First-principles data

Task: estimate the one-shot HSE06 on r2SCAN+rVV10 orbitals and geometries result for a free-standing (011) film of 8 cation layers cut from monoclinic (P21/c) Hf0.5Zr0.5O2 (Hf and Zr in alternate planes, with 1 × (3 O replaced by 2 N) on each face per 38 Å² cell) (remark: this method missed its lab check; the k-mesh can miss a band edge).
Answer: bulk-referenced IP of the surface with the higher vacuum energy 6.09 eV and ionization energy from the bulk VBM at the surface with the lower vacuum level 6.05 eV